- the reaction Ti(CH3)2(Cp)* → Ti(CH3)(Cp)* + CH3* on Si-terminated TiSi(210) (axes b < c < a): harmonic transition-state theory on optB88-vdW//rev-vdW-DF2 (remark: the same calculation in rev-vdW-DF2 missed its lab check on barriers) log10 of the forward rate constant in s⁻¹ at 200 °C 7.5, log10 of the forward rate constant in s⁻¹ at 300 °C 8.5, log10 of the forward rate constant in s⁻¹ at 400 °C 9.1, log10 of the backward rate constant in site⁻¹ s⁻¹ at 300 °C and unit coverages 7.0
- interstitial Ni atom in organosilicate glass (SiCOH) with 25% CH$_2$ bridges, net charge 0, mean of the cells: DFT (r2SCAN) (remark: not checked against measurements; the glass is a bond-switching model) E$_m$ (10 Å, from lowest-energy site) 1.32 eV
- substitutional Cl on the O site in amorphous In-Ga-O (In:Ga = 2:1), O site originally coordinated by two Ga at 1.86 and 1.94 Å and one In at 2.26 Å: HISS (remark: a learned potential made the glass; not checked against measurements; one site in one model; includes a lasting rearrangement of the glass) O-vacancy filling reaction energy vs. ½Cl$_2$ (q$_{empty}$ = +2, q$_{filled}$ = +1, E$_F$ at CBM, favorable below zero) -1.30 eV
- ordered Hf$_{0.5}$Zr$_{0.5}$O$_2$ (Pc), $\mathrm{Y_{Zr}}$–$\mathrm{V_{O}}$ complex, O site, 1 Hf + 2 Zr neighbours at a mean 2.11 Å, net moment 0 μB at charge +1 and 1 μB at charge 0: hybrid DFT (HSE06) (remark: the host also self-traps holes; such barriers missed their lab check, and real ones can be far lower) classical barrier for hole capture at charge state 0 (configuration-coordinate diagram) 2.00 eV, Marcus hole-capture barrier, q = 0 1.58 eV
- Si(100)(2×1)-F, one F atop each dimer atom, etch step (*Si)2(*SiF)SiF + F(g) → (*Si)2SiF2 + *SiF (F• breaking the Si-Si dimer bond; doped with P; P in place of a subsurface Si, two bonds from the site), 1.18 nm^2 surface supercell: r2SCAN+rVV10 (remark: the saddle is that of a neighbour's later inversion, not of the attack) interatomic Si-F distance in the activated complex (bond made by the reaction) 1.59 Å, Si–Si distance at the saddle point, bond broken by the reaction 3.78 Å, lower bound on the imaginary frequency of the transition state 160 cm⁻¹
- Pt(111) surface, no adsorbates or surface termination groups, reaction Me* → CH2* + H* (ligand's decomposition on a metal; following CH4 → Me* + H), periodic surface cell, 1.07 nm²: rev-vdW-DF2//r2SCAN+rVV10 (remark: not checked against measurements; its electronic state is in doubt) reaction energy (ΔE$_{rxn}$) 0.19 eV
- hydrogenated a-SiC containing 42 atom % H (Si$_{40}$C$_{44}$H$_{60}$ supercell), reaction Si-CH3 + CH3OH → Si-OCH3 + CH4 of one molecule with one Si-CH3 bond, at a representative 1.89 Å Si–C bond, with the attacked Si coordinated by 4 C, and the leaving C by 3 H and 1 Si at 111°, 111° and 112° to that bond: transition-state theory on r2SCAN+rVV10 (remark: not checked against measurements; the glass is a bond-switching model; no tunnelling or back reaction) log10 of the pre-exponential factor in s⁻¹ at 25 °C, including the zero-point contribution 15.2, intrinsic rate constant at 400 °C with the molecule in place at the bond (log10 of the value in s⁻¹) -2.2, reaction rate per bond at 400 °C in equilibrium with a gas reservoir at 1 bar (log10 of the value in s⁻¹) -16.0, log10 of the pre-exponential factor in s⁻¹ at 400 °C, including the zero-point contribution 14.1, intrinsic rate constant at 900 °C with the molecule in place at the bond (log10 of the value in s⁻¹) 4.4, reaction rate per bond at 900 °C in equilibrium with a gas reservoir at 1 bar (log10 of the value in s⁻¹) -7.4
- Ge(100)-(2×1), with one H on each dimer atom, Cl atom (bonded to Ge of the surface; one of 2 alike) of reacted Cl2 (split into 2 × Cl (on Ge)), coverage 0.78 per nm²: r2SCAN on r2SCAN+rVV10 geometries (remark: other products may be lower) ground-state QTAIM charge of Cl -0.58 e, Q$_{Bader}$ of Cl (final state, incl. core-hole charge) 0.07 e, screening electrons gained by the adsorbate with the core hole (Bader count, which overstates charge transfer) 0.32
- fluorine-assisted abstraction BH$_3$* + F* → BH$_2$* + HF* on Ru(0001) precovered with 11.8 F per nm², cell cross-section 1.02 nm^2: harmonic transition-state theory on r2SCAN+rVV10//rev-vdW-DF2 (remark: the same calculation in rev-vdW-DF2 missed its lab check on clean surfaces' barriers; only an estimate, as no saddle converged) lg(k$_f$/s⁻¹) at 200 °C, site-normalised, unit coverages 2.3, lg(k$_f$/s⁻¹) at 300 °C, site-normalised, unit coverages 4.2, lg(k$_f$/s⁻¹) at 400 °C, site-normalised, unit coverages 5.6
- amorphous InGaZnO4, O atom (bonded to 1 In, 1 Ga and 1 Zn; 2.15 Å from the defect) at interstitial H (charge -1; as a hydroxyl; nearest metals Ga at 2.6 Å, Ga at 2.7 Å, In at 2.9 Å, Ga at 3.0 Å and Ga at 3.4 Å): DFT (r2SCAN) (remark: such values missed their lab check; a learned potential made the glass; metals trap two of the electrons, and in HSE06 such forms are almost never as stable as charge +1; includes a lasting rearrangement of the glass; the sign means little, as η is near 1) ¹⁷O quadrupole coupling constant (C_Q) -5.48 MHz, asymmetry parameter η of the electric field gradient tensor 0.91
- Al-Hf compound Al$_3$Hf (I4/mmm), suspended 1.28 nm diameter [110]-oriented nanowire, D0₂₂ structure, 42 atoms per repeat, Al$_{31}$Hf$_{11}$, 300 K, current along the wire axis: PBEsol on rescaled r2SCAN geometries (remark: not checked against measurements) ballistic conductance G with a rigid -0.2 eV shift of the Fermi level 5.64 G₀, ballistic conductance G with a rigid -0.1 eV shift of the Fermi level 5.59 G₀, ballistic conductance G with a rigid +0.1 eV shift of the Fermi level 6.44 G₀, ballistic conductance G with a rigid +0.2 eV shift of the Fermi level 7.35 G₀
- bixbyite Y$_2$O$_3$, $\mathrm{Si_{Y}}$–$\mathrm{Zr_{Y}}$ complex, charge 0, C1 symmetry, local vibrational mode: the 2nd highest of 3, mainly a stretch of O-Si: DFT (r2SCAN) (remark: its lab check passed, but had no case like this) vibrational frequency in the harmonic approximation 754 cm⁻¹, harmonic frequency with the defect's ²⁸Si replaced by ³⁰Si 746 cm⁻¹, harmonic LVM frequency with one ¹⁶O located 1.70 Å from the defect Si replaced by ¹⁸O 733 cm⁻¹